| crystal | space group | system | theory | remark | result |
|---|---|---|---|---|---|
| InGa<sub>2</sub>AlN<sub>2</sub>As<sub>2</sub> | Pm | at the lattice parameters of InGa<sub>2</sub>AlN<sub>2</sub>P<sub>2</sub> | r2SCAN+SOC | - | density of states within about 0.2 eV of the Fermi level 0.098 states/eV per atom |
| Ta<sub>2</sub>MoLi | P4/mmm | - | LDA | - | density of states within about 0.2 eV of the Fermi level 0.771 states/eV per atom; mean Fermi velocity 3.876 10⁵ m/s |
| Ag<sub>2</sub>CuGeS<sub>4</sub> | I-4 | at the lattice parameters of Ag<sub>2</sub>CuSiS<sub>4</sub> | HSE06 | - | density of states within about 0.2 eV of the Fermi level 0.619 states/eV per atom |
| WMnFeAl | F-43m | +1% biaxial strain in the (001) plane | r2SCAN | - | density of states within about 0.2 eV of the Fermi level 0.143 states/eV per atom; energy relative to the unstrained cell 3.985 meV/atom; mean in-plane stress, positive in tension 5.134 GPa |
| YMoB<sub>4</sub> | P6/mmm | - | HSE06 | - | density of states within about 0.2 eV of the Fermi level 0.235 states/eV per atom |
| RhTeS<sub>2</sub> | C2/m | ε<sub>biax</sub> = +0.8% in the (001) plane | HSE06 | - | density of states within about 0.2 eV of the Fermi level 0.253 states/eV per atom; mean Fermi velocity 7.034 10⁵ m/s |
| HfNb | Cmmm | - | HSE06 | - | density of states within about 0.2 eV of the Fermi level 1.179 states/eV per atom; mean Fermi velocity 5.354 10⁵ m/s |
| CdN2 | P6/mmm | - | PBEsol | - | density of states within about 0.2 eV of the Fermi level 0.249 states/eV per atom; mean Fermi velocity 3.782 10⁵ m/s |
| GaAlNAs | P-4m2 | - | vdW-DF3-opt1 | - | density of states within about 0.2 eV of the Fermi level 0.138 states/eV per atom |
| IrRhAl<sub>2</sub> | Cmme | - | HSE12+SOC | - | density of states within about 0.2 eV of the Fermi level 0.340 states/eV per atom |
| Hf2ZnN | R-3m | - | LDA | - | density of states within about 0.2 eV of the Fermi level 0.449 states/eV per atom; mean Fermi velocity 4.069 10⁵ m/s |
| CaRu<sub>2</sub>GeAs | I4mm | - | r2SCAN+SOC | - | density of states within about 0.2 eV of the Fermi level 0.515 states/eV per atom |
| Pt<sub>3</sub>Sn | P6<sub>3</sub>/mmc | at the lattice parameters of Ni<sub>3</sub>Sn | r2SCAN | doubtful | density of states within about 0.2 eV of the Fermi level 0.366 states/eV per atom |
| LaPtAl<sub>4</sub>Ge<sub>2</sub> | R-3m | - | PBEsol | - | density of states within about 0.2 eV of the Fermi level 0.240 states/eV per atom; shear modulus (Hill average) 49.33 GPa; Young's modulus (Hill average) 125.6 GPa; elastic constant C11 167.5 GPa; elastic constant C12 61.33 GPa; elastic constant C13 53.35 GPa |
| BaCu2Si | Pmmn | on the lattice of BaNi2Si | r2SCAN | - | density of states within about 0.2 eV of the Fermi level 0.338 states/eV per atom |
| ZrIrCoAl | F-43m | biaxially strained by +2.4% in the (001) plane, cell otherwise fixed | WC | - | density of states within about 0.2 eV of the Fermi level 0.340 states/eV per atom; mean Fermi velocity 3.908 10⁵ m/s; spin polarisation near the Fermi level 85.08 %; largest spin moment on one atom 1.015 μB |
| PtNi<sub>2</sub>Zn | I-4m2 | - | LDA | - | density of states within about 0.2 eV of the Fermi level 1.245 states/eV per atom; mean Fermi velocity 2.110 10⁵ m/s; spin polarisation near the Fermi level -40.32 %; largest spin moment on one atom 0.412 μB |
| Sn2Si2CGe3 | Amm2 | -3% uniaxial strain along [001] | r2SCAN | doubtful: the k-mesh, or the interpolation on it, may be too coarse | density of states within about 0.2 eV of the Fermi level 0.122 states/eV per atom |
| SnGeSi | P3m1 | - | v2-sregTM | - | density of states within about 0.2 eV of the Fermi level 0.028 states/eV per atom |
| V6IrCo | Pm-3 | - | r2SCAN | - | density of states within about 0.2 eV of the Fermi level 0.661 states/eV per atom |
| Mg<sub>2</sub>NiCu<sub>3</sub> | R-3m | - | optB88-vdW | - | density of states within about 0.2 eV of the Fermi level 0.344 states/eV per atom |
| AlB2-type CaSi<sub>2</sub> | - | - | BLYP | - | density of states within about 0.2 eV of the Fermi level 0.560 states/eV per atom; mean Fermi velocity 6.537 10⁵ m/s |
| LaPtNiGa | R3m | - | PBEsol | - | density of states within about 0.2 eV of the Fermi level 0.605 states/eV per atom; mean Fermi velocity 4.541 10⁵ m/s; shear modulus (Hill average) 33.42 GPa; Young's modulus (Hill average) 90.13 GPa; elastic constant C11 168.0 GPa; elastic constant C12 74.47 GPa |
| NbVFe | Imma | ε<sub>biax</sub> = +2.4% in the (010) plane | BLYP | - | density of states within about 0.2 eV of the Fermi level 1.310 states/eV per atom; spin polarisation near the Fermi level 3.26 %; largest spin moment on one atom 0.841 μB |